At the DFT (r2SCAN) level, the (111) facet of cubic cerium hexaboride (space group Pm-3m, No. 221) (7.1 Å slab) shows a magnetic moment per atom of 0.1 μB/atom.